{"formula": "BiAuK2", "sg": "Cmcm", "xc": "DFT (PBE)", "energy of formation [eV/atom]": -0.44}
{"formula": "inverse Heusler CoFe2Ti", "xc": "DFT (PBE)", "energy of formation [eV/atom]": -0.23}
{"formula": "CaMnIrO6", "sg": "P312", "xc": "r2SCAN+U", "energy of formation [eV/atom]": -1.80}
{"formula": "Cu4TlSe3", "sg": "P4/mmm", "xc": "r2SCAN meta-GGA", "energy of formation [eV/atom]": -0.24}
{"formula": "CoGeO4", "sg": "Cmmm", "xc": "r2SCAN meta-GGA", "energy of formation [eV/atom]": -1.41}
{"formula": "lithium potassium sulfate (KLiSO4)", "sg": "R3", "xc": "HSE06 hybrid DFT", "energy of formation [eV/atom]": -1.96}
{"formula": "Ni2Cs10O4Te3", "sg": "Pmmm", "xc": "DFT (PBE)", "energy of formation [eV/atom]": -0.97}
{"formula": "PaRbSe3", "sg": "R-3m", "xc": "DFT (PBEsol)", "energy of formation [eV/atom]": -1.30}